Computed values

| Formula | Space group | Case | Method | Remark | Result |
|---|---|---|---|---|---|
| orthorhombic calcium copper oxide CaCu3O4 | No. 65 | Ba substitutional on Ca (Ba_Ca), 1 out of 4 | r2SCAN | - | unit-cell edge length a 5.437 Å; unit cell dimension b 10.87 Å; cell parameter along the c axis 3.453 Å; avg. dopant–NN distance (8 neighbors) 2.714 Å; ΔV/V (per-atom volumes) 6.236 % |
| hexagonal yttrium hafnium cobalt arsenide YHfCoAs2(11-20) slab | No. 186 | 8.0 Å thick | r2SCAN | doubtful | E_vac − EF 3.73 eV |